Calculations on RuCu2O6 (P6_3/mcm) with r2SCAN yield a site magnetic moment (max.) of 0.62 μ_B, a net magnetization of 0.26 T and an absolute value of the spin polarization at EF of 97 %.

With r2SCAN, we obtain for ordered Zr0.5Ti0.5O2 (P2_1/c) a net magnetization of 0.0 Bohr magnetons per atom.

With PET-OMat, harmonic, on a structure that the potential relaxed and DFT didn't, we obtain for CrMgCuTe3 (P3m1) a lowest zone-center optical phonon frequency (MLIP, imaginary shown as negative) of 20 cm⁻¹, a highest zone-centre mode wavenumber from an ML force field neglecting LO/TO splitting of 283 cm⁻¹, a lowest cell-doubling zone-boundary phonon frequency (MLIP, imaginary modes shown as negative) of 10 cm⁻¹, a most negative phonon frequency (MLIP, 0 if no imaginary modes) of 0 cm⁻¹, a phonon ω_max (MLIP) of 283 cm⁻¹ and an average phonon frequency from a machine-learning interatomic potential of 126 cm⁻¹.

Calculations on MnCu4C2S2 (P1) with r2SCAN+rVV10 yield a net magnetization of 0.0 Bohr magnetons per atom.